- ThGa2 (P6/mmm): r2SCAN 300 K resistivity of 8-nm-wide square nanowires calculated with the r²SCAN functional 54.2 μΩ cm
- AuCu3-type YIn3 (Pm-3m): r2SCAN 300 K resistivity of 8-nm-wide square nanowires calculated with the r²SCAN functional 28.7 μΩ cm
- tetragonal ThAsS (P4/nmm, #129): r2SCAN 300 K resistivity of 8-nm-wide square nanowires calculated with the r²SCAN functional 40.5 μΩ cm
- tetragonal CuLi2Si2 (I4_1/amd, #141): r2SCAN 300 K resistivity of 8-nm-wide square nanowires calculated with the r²SCAN functional 26.6 μΩ cm
- hexagonal Pt3YH (P6_3/mmc, #194): r2SCAN 300 K resistivity of 8-nm-wide square nanowires calculated with the r²SCAN functional 14.6 μΩ cm
- CrB-type calcium monosilicide: r2SCAN 300 K resistivity of 8-nm-wide square nanowires calculated with the r²SCAN functional 42.2 μΩ cm, weight resistivity due to phonon scattering (T = 300 K) 88.0 μΩ cm g/cm³
- hexagonal TiYSi3 (P6_3/mmc, #194): r2SCAN 300 K resistivity of 8-nm-wide square nanowires calculated with the r²SCAN functional 61.8 μΩ cm
- hexagonal ScLiB2C2 (P-6m2, #187): r2SCAN 300 K resistivity of 8-nm-wide square nanowires calculated with the r²SCAN functional 24.2 μΩ cm
- orthorhombic In2Ba (Imma, #74): r2SCAN 300 K resistivity of 8-nm-wide square nanowires calculated with the r²SCAN functional 71.4 μΩ cm
- orthorhombic CuPt2Li (Pmm2, #25): r2SCAN 300 K resistivity of 8-nm-wide square nanowires calculated with the r²SCAN functional 8.0 μΩ cm
- trigonal AlGaYb (P-3m1, #164): r2SCAN 300 K resistivity of 8-nm-wide square nanowires calculated with the r²SCAN functional 37.5 μΩ cm
- tetragonal In2MgLi (P4/mmm, #123): r2SCAN 300 K resistivity of 8-nm-wide square nanowires calculated with the r²SCAN functional 18.2 μΩ cm
- hexagonal Al3CuMg3Si2 (P-62m, #189): r2SCAN 300 K resistivity of 8-nm-wide square nanowires calculated with the r²SCAN functional 39.0 μΩ cm
- tetragonal ZnBe2Ni3 (P4/mmm, #123): r2SCAN 300 K resistivity of 8-nm-wide square nanowires calculated with the r²SCAN functional 12.5 μΩ cm
- rhombohedral Al4LaLi2 (R-3m, #166): r2SCAN 300 K resistivity of 8-nm-wide square nanowires calculated with the r²SCAN functional 51.4 μΩ cm
- monoclinic ordered TiGe0.5Si1.5 (C2, #5): r2SCAN 300 K resistivity of 8-nm-wide square nanowires calculated with the r²SCAN functional 23.7 μΩ cm
- orthorhombic ThYB4C2 (Pmm2, #25): r2SCAN 300 K resistivity of 8-nm-wide square nanowires calculated with the r²SCAN functional 33.5 μΩ cm
- tetragonal CoLaGeSi2 (I4mm, #107): r2SCAN 300 K resistivity of 8-nm-wide square nanowires calculated with the r²SCAN functional 53.2 μΩ cm
- orthorhombic Pt3Li3H4 (Pmmm, #47): r2SCAN 300 K resistivity of 8-nm-wide square nanowires calculated with the r²SCAN functional 4.9 μΩ cm
- monoclinic PbPdK (P2_1/m, #11): r2SCAN 300 K resistivity of 8-nm-wide square nanowires calculated with the r²SCAN functional 53.7 μΩ cm
- B2 cobalt aluminide (Pm-3m, #221): r2SCAN 300 K resistivity of 8-nm-wide square nanowires calculated with the r²SCAN functional 36.1 μΩ cm
- LiSn (P2/m): r2SCAN 300 K resistivity of 8-nm-wide square nanowires calculated with the r²SCAN functional 17.2 μΩ cm
- trigonal Be6Sc2LiP6 (P-31m, #162): r2SCAN 300 K resistivity of 8-nm-wide square nanowires calculated with the r²SCAN functional 35.9 μΩ cm
- B2 GaRh: r2SCAN 300 K resistivity of 8-nm-wide square nanowires calculated with the r²SCAN functional 38.3 μΩ cm
- rhombohedral AlBe3CuPd (R3m, #160): r2SCAN 300 K resistivity of 8-nm-wide square nanowires calculated with the r²SCAN functional 49.1 μΩ cm
- hexagonal AlZn2Li (P-6m2, #187): r2SCAN 300 K resistivity of 8-nm-wide square nanowires calculated with the r²SCAN functional 17.3 μΩ cm
- alpha-tungsten disilicide: r2SCAN 300 K resistivity of 8-nm-wide square nanowires calculated with the r²SCAN functional 24.2 μΩ cm
- L12 Pt3Y: r2SCAN 300 K resistivity of 8-nm-wide square nanowires calculated with the r²SCAN functional 25.9 μΩ cm
- tetragonal Pb2GaZnBa (I4mm, #107): r2SCAN 300 K resistivity of 8-nm-wide square nanowires calculated with the r²SCAN functional 25.1 μΩ cm
- cubic OsTcHf2 (Fm-3m, #225): r2SCAN 300 K resistivity of 8-nm-wide square nanowires calculated with the r²SCAN functional 20.2 μΩ cm
- rhombohedral Ba3Ge2C6H3 (R3m, #160): r2SCAN 300 K resistivity of 8-nm-wide square nanowires calculated with the r²SCAN functional 29.4 μΩ cm
- YNiH3 (Pm-3m): r2SCAN 300 K resistivity of 8-nm-wide square nanowires calculated with the r²SCAN functional 105.2 μΩ cm